DFT results

AuCuPd₂Sn₂ (space group P3m1, #156) | PET-OMat-S (machine-learned potential) (remark: without LO-TO splitting) | highest Γ-point phonon frequency: 161 1/cm
Au2TeBr6 (space group R-3) | vdW-DF-cx (remark: without LO-TO splitting) | highest Γ-point phonon frequency: 190 1/cm
AsB₄PSb₂ (space group Pmm2, #25) | PET-MAD-S 1.6 (machine-learned potential) (remark: without LO-TO splitting) | highest Γ-point phonon frequency: 733 1/cm
O₆Pb₂SnZr (space group P4/mmm, #123) | SevenNet-l3i5 (machine-learned potential) (remark: without LO-TO splitting) | highest Γ-point phonon frequency: 712 1/cm